First-principles data

The hydrogen-oxygen pair (H<sub>i</sub>–O<sub>i</sub>) in GaInO<sub>4</sub>Zn (#10) (Ga and Zn ordered in rows, charge 0, spin 1/2, about C1 symmetry, nucleus: O with 1 Ga at 1.82 Å and 2 Zn at 2.05 to 2.20 Å, with the most spin) was studied in r2SCAN on HSE06 geometries (remark: this charge is never the stable one; in a test radical the isotropic part was over 25% off the all-electron value), where its isotropic ¹⁷O hyperfine coupling a equals -76.9 MHz and its axial ¹⁷O hyperfine coupling b (A∥ = a + 2b) equals -96.9 MHz. Mo on Hf's site in monoclinic HfO2 (P21/c) (charge -1, spin 3/2, about C1 symmetry, nucleus: O with 3 Hf at 2.08 to 2.13 Å, 2.69 Å from the atom with the most spin) was studied in hybrid DFT (HSE06), where its isotropic ¹⁷O hyperfine coupling a equals -11.3 MHz, its axial ¹⁷O hyperfine coupling b (A∥ = a + 2b) equals -1.83 MHz, its quadrupole coupling eQVzz/h of ¹⁷O equals 1.79 MHz, its field-gradient asymmetry η equals 0.38, its net spin on the atom (in its Voronoi cell) equals 0.051 electrons and its net s spin on the atom (in its PAW sphere) equals 0.004 electrons. Within PBEsol on HSE06 geometries, interstitial F next to interstitial H in alpha-quartz SiO2 (P3221) (charge -1, spin 1/2, about C1 symmetry, nucleus: O with 2 Si at 1.57 to 1.68 Å, 2.43 Å from the atom with the most spin) (remark: this charge is never the stable one) is found to have an isotropic ¹⁷O hyperfine coupling a of -4.64 MHz, an axial ¹⁷O hyperfine coupling b (A∥ = a + 2b) of -8.59 MHz, a quadrupole coupling eQVzz/h of ¹⁷O of -4.97 MHz and a net spin on the atom (in its Voronoi cell) of 0.049 electrons. The copper-nitrogen pair (Cu<sub>Zn</sub>–N<sub>O</sub>) in B4 OZn (charge +2, spin 1, about Cs symmetry, nucleus: O with 1 Cu at 1.85 Å and 3 Zn at 1.96 to 2.00 Å, 2.99 Å from the atom with the most spin, mean of 2 alike) was studied in PBEsol on HSE06 geometries, where its isotropic ¹⁷O hyperfine coupling a equals -6.71 MHz, its axial ¹⁷O hyperfine coupling b (A∥ = a + 2b) equals -6.20 MHz, its quadrupole coupling eQVzz/h of ¹⁷O equals -1.26 MHz and its net spin on the atom (in its Voronoi cell) equals 0.075 electrons. Substitutional fluorine on the oxygen site (F<sub>O</sub>) in monoclinic O<sub>2</sub>Zr (charge 0, spin 1/2, on the O site with 3 Zr at a mean 2.09 Å, about C1 symmetry, nucleus: O with 4 Zr at 2.14 to 2.29 Å, 2.14 Å from the atom with the most spin) was studied in hybrid DFT (HSE06), where its isotropic ¹⁷O hyperfine coupling a equals 0.40 MHz, its axial ¹⁷O hyperfine coupling b (A∥ = a + 2b) equals -6.44 MHz, its quadrupole coupling eQVzz/h of ¹⁷O equals 0.39 MHz, its field-gradient asymmetry η equals 0.57, its net spin on the atom (in its Voronoi cell) equals 0.075 electrons and its net p spin on the atom (in its PAW sphere) equals 0.016 electrons. Within hybrid DFT (HSE06), a magnesium vacancy (V<sub>Mg</sub>) in MgO (#225) (charge 0, spin 1, about D4h symmetry, nucleus: O with 5 Mg at 2.14 to 2.23 Å, with the most spin, mean of 2 alike) (remark: HSE06, which gave the structure, may spread the hole too far) is found to have an isotropic ¹⁷O hyperfine coupling a of -23.4 MHz, an axial ¹⁷O hyperfine coupling b (A∥ = a + 2b) of -58.4 MHz, a quadrupole coupling eQVzz/h of ¹⁷O of -14.7 MHz, a field-gradient asymmetry η of 0.00, a net spin on the atom (in its Voronoi cell) of 0.787 electrons and a net s spin on the atom (in its PAW sphere) of 0.012 electrons. Within DD-PBE0 on HSE06 geometries, substitutional sodium on the indium site (Na<sub>In</sub>) in bixbyite In<sub>2</sub>O<sub>3</sub> (charge -1, spin 1/2, on the In site with 6 O at a mean 2.18 Å, about C1 symmetry, nucleus: O with 4 In at 2.17 to 2.24 Å, 2.68 Å from the atom with the most spin) (remark: this charge is never the stable one) is found to have an isotropic ¹⁷O hyperfine coupling a of -5.44 MHz, an axial ¹⁷O hyperfine coupling b (A∥ = a + 2b) of -12.1 MHz, a quadrupole coupling eQVzz/h of ¹⁷O of -1.97 MHz and a net spin on the atom (in its Voronoi cell) of 0.067 electrons. Within DD-PBE0 on HSE06 geometries, the oxygen-oxygen pair (O<sub>i</sub>–O<sub>i</sub>) in sapphire (Al<sub>2</sub>O<sub>3</sub>) (charge -1, spin 1/2, about C1 symmetry, nucleus: O with 3 Al at 1.82 to 1.92 Å and 1 O at 1.90 Å, part of the defect, 1.9 Å from the atom with the most spin) (remark: this charge is never the stable one) is found to have an isotropic ¹⁷O hyperfine coupling a of -61.6 MHz, an axial ¹⁷O hyperfine coupling b (A∥ = a + 2b) of -79.7 MHz, a quadrupole coupling eQVzz/h of ¹⁷O of -5.78 MHz and a net spin on the atom (in its Voronoi cell) of 0.447 electrons. A vacancy of Ga in beta-Ga2O3 (C2/m) (charge 0, spin 1/2, on the Ga site with 4 O at a mean 1.84 Å, about C1 symmetry, nucleus: O with 3 Ga at 1.84 to 1.92 Å, 2.56 Å from the atom with the most spin) was studied in hybrid DFT (HSE06) (remark: this charge is never the stable one), where its isotropic ¹⁷O hyperfine coupling a equals -4.94 MHz, its axial ¹⁷O hyperfine coupling b (A∥ = a + 2b) equals -2.73 MHz, its quadrupole coupling eQVzz/h of ¹⁷O equals 6.91 MHz, its field-gradient asymmetry η equals 0.09, its net spin on the atom (in its Voronoi cell) equals 0.013 electrons and its net s spin on the atom (in its PAW sphere) equals 0.001 electrons. Substitutional aluminum on the germanium site (Al<sub>Ge</sub>) in tetragonal GeO<sub>2</sub> (charge 0, spin 1/2, about Cs symmetry, nucleus: O with 1 Al at 1.97 Å and 2 Ge at 1.98 to 2.02 Å, with the most spin) was studied in DD-PBE0 on HSE06 geometries, where its isotropic ¹⁷O hyperfine coupling a equals -53.8 MHz, its axial ¹⁷O hyperfine coupling b (A∥ = a + 2b) equals -121 MHz, its quadrupole coupling eQVzz/h of ¹⁷O equals -11.1 MHz and its net spin on the atom (in its Voronoi cell) equals 0.790 electrons. Substitutional aluminum on the hafnium site (Al<sub>Hf</sub>) in HfO<sub>4</sub>Zr (#7) (polar orthorhombic phase, Hf and Zr in alternate (001) planes, charge +1, spin 1, about C1 symmetry, nucleus: O with 1 Al at 1.88 Å and 2 Zr at 2.06 to 2.22 Å, 2.61 Å from the atom with the most spin) was studied in PBEsol on HSE06 geometries (remark: a lower, rearranged state exists), where its isotropic ¹⁷O hyperfine coupling a equals -3.70 MHz, its axial ¹⁷O hyperfine coupling b (A∥ = a + 2b) equals -7.44 MHz and its net spin on the atom (in its Voronoi cell) equals 0.103 electrons. Within DD-PBE0 on HSE06 geometries, antisite silicon on the hafnium sublattice (Si<sub>Hf</sub>) in zircon-type HfO<sub>4</sub>Si (charge +2, spin 1, about C1 symmetry, nucleus: O with 1 Si at 1.67 Å and 1 Hf at 2.15 Å, 2.85 Å from the atom with the most spin) (remark: a lower, rearranged state exists) is found to have an isotropic ¹⁷O hyperfine coupling a of -25.1 MHz, an axial ¹⁷O hyperfine coupling b (A∥ = a + 2b) of -59.0 MHz, a quadrupole coupling eQVzz/h of ¹⁷O of -12.9 MHz and a net spin on the atom (in its Voronoi cell) of 0.764 electrons.